Computed values

PBEsol+DMFT run on infinite-layer SrCuO2 (P4/mmm), +2.25% uniaxial strain along [100] finished: largest persistent d-electron local moment in the paramagnet = 0.147 μB, max. d-shell μ_inst = 0.742 μB, effective mass enhancement = 1.533
r2SCANh run on AlTe (R3̄m) finished: calculated lowest direct band-gap energy E_dir = 2.484 eV
GFN1-xTB (tight binding) run on ordered In₀.₂Ga₀.₄Al₀.₄P (Imm2) finished: volume per atom = 22.6 A^3/atom
PET-OMat-S (machine-learned potential) run on SrSi₂ (P6₃/mmc) finished: lowest zone-center optical phonon frequency (negative if imaginary) = 90.15 cm^-1